DFT results

Compound	System	Functional	Remark	Result
organosilicate glass (SiCOH) with CH3/Si = 1 (Si22C22O33H66 model)	reaction Si-O + HBr → Si-Br + H-O of one molecule with one Si-O bond, transition state for one representative 1.63 Å bond, attacked Si coordinated to 3 O and 1 C, leaving O coordinated to 2 Si at 130° to that bond	r²SCAN+rVV10	the glass is a bond-switching model	Bader charge of the attacked Si 2.99 e; Bader charge of the leaving O -1.51 e; Bader charge of the molecule's Br -0.66 e; Bader charge of the transferred H 0.64 e
amorphous SiO2 containing one OH for every six silicon atoms (simulated as Si36O75H6)	reaction Si-OH + HCl → Si-Cl + H2O of one molecule with one Si-OH bond, at one 1.62 Å bond picked as typical, with the attacked Si bonded to 4 O, and the leaving O to 1 H and 1 Si at an angle of 114° to the bond, before the molecule comes	r²SCAN+rVV10	the glass is a bond-switching model	Bader charge of the attacked Si 3.25 e; Bader charge of the leaving O -1.46 e
hydrogenated amorphous silicon carbonitride (SiCN:H) with 39% H (modelled as Si36N22C28H54)	reaction Si-N + HF → Si-F + H-N of one molecule with one Si-N bond, at one 1.79 Å bond picked for a low product, with the attacked Si bonded to 4 N, and the leaving N to 3 Si at angles of 112° and 127° to the bond, in the product	r²SCAN+rVV10	the glass is a bond-switching model; the molecule splits at another bond first	Bader charge of the attacked Si 3.16 e; Bader charge of the leaving N -2.02 e; Bader charge of the molecule's F -0.87 e; Bader charge of the transferred H 0.45 e
hydrogen-free a-SiOC containing 9 at.% carbon (Si42C10O64 cell)	reaction Si-O + HF → Si-F + H-O of one molecule with one Si-O bond, in the final state, for one site chosen for a low-lying TS (bond length 1.67 Å, attacked Si neighbors: 4 O, leaving O neighbors: 2 Si, Si–O–Si angle: 133°)	r²SCAN+rVV10	the glass is a bond-switching model	Bader charge of the attacked Si 3.28 e; Bader charge of the leaving O -1.45 e; Bader charge of the molecule's F -0.84 e; Bader charge of the transferred H 0.66 e
organosilicate glass (SiCOH) with CH3/Si = 2/3 (Si27C18O45H54 model)	reaction Si-O + NH3 → Si-NH2 + H-O of one molecule with one Si-O bond, activated complex for one scissile bond of 1.64 Å, chosen for a low-energy TS, Si under attack linked to 3 O and 1 C, leaving-group O linked to 2 Si at 130° to that bond	r²SCAN+rVV10	the glass is a bond-switching model	Bader charge of the attacked Si 3.13 e; Bader charge of the leaving O -1.55 e; Bader charge of the molecule's N -1.47 e; Bader charge of the transferred H 0.56 e
amorphous Si2N2O	reaction Si-N + HF → Si-F + H-N of one molecule with one Si-N bond, at one 1.63 Å bond picked for a low transition state, with the attacked Si bonded to 3 N and 1 O, and the leaving N to 2 Si at an angle of 126° to the bond, in the product	r²SCAN+rVV10	a learned potential made the glass; the molecule splits at another bond first; the attacked bond doesn't fully break	Bader charge of the attacked Si 3.18 e; Bader charge of the leaving N -1.96 e; Bader charge of the molecule's F -0.88 e; Bader charge of the transferred H 0.42 e
7 at.% F-doped silica glass (SiOF) modeled as Si36F8O68	reaction Si-F + HBr → Si-Br + HF of one molecule with one Si-F bond, at one 1.59 Å bond picked for a low transition state, with the attacked Si bonded to 1 F and 3 O, and the leaving F to 1 Si, before the molecule comes	r²SCAN+rVV10	the glass is a bond-switching model	Bader charge of the attacked Si 3.28 e; Bader charge of the leaving F -0.85 e
non-crystalline SiO2	reaction Si-O + HCl → Si-Cl + H-O of one molecule with one Si-O bond, initial state with the molecule next to one representative site: d(Si–O) = 1.62 Å, ∠Si–O–Si = 142°, attacked Si neighbors 4 O, leaving O neighbors 2 Si	r²SCAN+rVV10	a learned potential made the glass	Bader charge of the attacked Si 3.25 e; Bader charge of the leaving O -1.64 e; Bader charge of the molecule's Cl -0.35 e; Bader charge of the transferred H 0.34 e
a-SiC:H with 42 at.% H (modeled as Si40C44H60)	reaction Si-C + HF → Si-F + H-C of one molecule with one Si-C bond, at one 1.92 Å bond picked as typical, with the attacked Si bonded to 4 C, and the leaving C to 2 H and 2 Si at angles of 103°, 109° and 120° to the bond, at the transition state	r²SCAN+rVV10	the glass is a bond-switching model; the highest of 2 saddles	Bader charge of the attacked Si 2.57 e; Bader charge of the leaving C -0.71 e; Bader charge of the molecule's F -0.83 e; Bader charge of the transferred H 0.04 e
amorphous Si40O40N18C10H14 cell representing SiOCN with 11 at.% H	reaction Si-O + H2 → Si-H + H-O of one molecule with one Si-O bond, at one 1.66 Å bond picked for a low product, with the attacked Si bonded to 2 O, 1 N and 1 C, and the leaving O to 2 Si at an angle of 172° to the bond, in the product	r²SCAN+rVV10	the glass is a bond-switching model	Bader charge of the attacked Si 2.97 e; Bader charge of the leaving O -1.50 e; Bader charge of the molecule's attacking H -0.64 e; Bader charge of the transferred H 0.66 e
amorphous Si28B24N54C8H10 cell representing SiBCN with 8 at.% H	reaction Si-N + NH3 → Si-NH2 + H-N of one molecule with one Si-N bond, adsorbate-free starting structure, one typical 1.75 Å bond, first shell of the target Si: 4 N, of the leaving N: 3 Si at 99° and 125° to the bond	r²SCAN+rVV10	the glass is a bond-switching model	Bader charge of the attacked Si 3.11 e; Bader charge of the leaving N -2.32 e
SiOₓ (amorphous, x = 1.75, cell formula Si40O70)	reaction Si-O + H2O → Si-OH + H-O of one molecule with one Si-O bond, at one 1.64 Å bond picked for a low transition state and for a low product, with the attacked Si bonded to 3 O and 1 Si, and the leaving O to 2 Si at an angle of 139° to the bond, before the molecule comes	r²SCAN+rVV10	the glass is a bond-switching model	Bader charge of the attacked Si 2.63 e; Bader charge of the leaving O -1.63 e